Calculations on a Ga atom (in CH4GaO; bonded to O and C, and to 2 O of the surface) of the adsorbed product of the step O-GaMe2* + H2O → O-GaMe(OH)* + CH4 (earlier: GaMe3 binds at O-H and loses Me as CH4) on hydroxylated wz-ZnO(0001) (5.6 μ-OH nm⁻²) (adsorbate coverage of 0.92 per nm²) with r2SCAN ΔSCF on r2SCAN+rVV10 geometries (remark: its lab check passed, but had no case like this; the slab has an unscreened polarization field; the slab's own field lowers the top's lines by roughly 0.2 eV against the substrate's; its calibration, in a metal, may not carry over; the product may have lower forms) yield a core-level Ga 2p3/2 binding energy (from the vacuum level of the adsorbate-free surface, calibrated to one measured line) of 1120.28 eV. Calculations on a surface Ga atom (bonded to 3 O, and to O of the adsorbate; 0.1 Å above the adsorbate-free surface's top heavy atom) beside intact adsorbed hexafluoroacetylacetone (enol) on clean β-Ga₂O₃(010) surface (adsorbate coverage of 0.73 per nm²) with PBEsol ΔSCF on r2SCAN+rVV10 geometries (remark: its lab check passed, but had no case like this; the surface is metastable, as it has a lower form; its calibration, in a metal, may not carry over; at best metastable, as a reacted form is lower; a bond of the surface opens) yield a core-level Ga 2p3/2 binding energy (from the vacuum level of the adsorbate-free surface, calibrated to one measured line) of 1123.38 eV.